First-principles data

| crystal | system | functional | remark | result |
|---|---|---|---|---|
| amorphous InGaZnO4 of low density (5.24 g/cm³) | Zn atom (bonded to 4 O at 1.93 to 2.04 Å), defect-free, quenched sample 2 | r2SCAN with semicore states | such values missed their lab check; a learned potential made the glass | nuclear quadrupole coupling constant C_Q of ⁶⁷Zn 17.9 MHz |
| bond cleavage in adsorbed AlH$_{3}$(N(CH$_{3}$)$_{3}$) yielding the adsorbates AlH$_{3}$ and N(CH$_{3}$)$_{3}$ on aluminum-terminated Al$_{3}$Ti(110) | - | r2SCAN+rVV10//rev-vdW-DF2 | the same calculation in rev-vdW-DF2 missed its lab check | intrinsic activation energy of the surface step, from the adsorbed reactant 0.70 eV; apparent activation barrier, referenced to the gas-phase reactant -0.98 eV |
| Si(001) with an overlayer of SiO$_{2}$ (model 3) | regular Si-Si bond with added H (charge 0; spin moment 1 μB; 0.5 Å into the Si from the interface; nearest its centre are Si at 0.7 Å, O at 1.3 Å and O at 1.9 Å) in a stack | PBEsol on HSE06 geometries | atoms' shifts narrowly missed their lab check; one small model of the interface; the passivant doesn't stay bonded at the defect; the named bond stays whole, and another breaks | defect-induced initial-state Si 2p core-level shift for one atom 0.7 Å from the defect center 0.10 eV; defect-induced initial-state O 1s core-level shift for one atom 1.3 Å from the defect center 0.04 eV; defect-induced initial-state O 1s core-level shift for one atom 1.9 Å from the defect center 0.03 eV; defect-induced initial-state Si 2p core-level shift for one atom 2.2 Å from the defect center -0.13 eV; defect-induced initial-state Si 2p core-level shift for one atom 3.0 Å from the defect center 0.03 eV; defect-induced initial-state Si 2p core-level shift for one atom 3.1 Å from the defect center -0.14 eV |
| hydrolytic scission of the Si–Si bond of the silicon model cluster Si(OH)$_{3}$-SiH$_{3}$ in water with F⁻ assistance | 3 further explicit waters, etchant at 1 mol/L, an alternative to the lowest path found, associative path | ωB97M-V/C-PCM//B3LYP-D4 | this method missed its lab check | ΔG‡(25 °C, largest rise from reactants or any earlier minimum) 70.2 kJ mol⁻¹ |
| amorphous In-Ga-Zn oxide (In:Ga:Zn = 1:2:1) | O atom (bonded to 2 Ga and 1 Zn at 1.80 to 1.94 Å), defect-free, quenched sample 2 | LAK on r2SCAN geometries | such values missed their lab check; a learned potential made the glass | NQCC C_Q for ¹⁷O 4.78 MHz |
| bare Ru(0001) slab | (cyclopentadienyl)tris(dimethylamido)hafnium adsorbed on a full inhibitor layer of butanal (bound by butanal → C4H7O* + ½ H2; 3.8 per nm²), 1.57 nm² cell | r2SCAN+rVV10 | not checked against measurements | ΔE$_{ads}$ for the molecularly adsorbed state (negative = stable) -0.77 eV |
| second transition state in the aqueous cleavage of the B-O bond of B(OH)2-OSi(OH)3 (a cluster model of borosilicate glass) by acid hydrolysis with H3O⁺ | no further explicit waters, etchant at 1 mol/L, associative path; at this point: B-O breaks | B3LYP-D4/C-PCM | - | r(B–O_leaving) 1.797 Å; imaginary-mode frequency ν$_{i}$ (magnitude) 104 cm⁻¹ |
| intermediate in the aqueous cleavage of the Si-F bond of Si(SiH3)3-F (a cluster model of silicon after a halogen's etch) by OH⁻ | 4 further explicit waters, etchant at 1 mol/L, associative path; at this point: adduct | B3LYP-D4/C-PCM | - | r(Si–F_leaving) 1.836 Å; interatomic distance between Si and O in the new bond 1.704 Å; entering group–reaction centre–leaving group bond angle 88 degrees |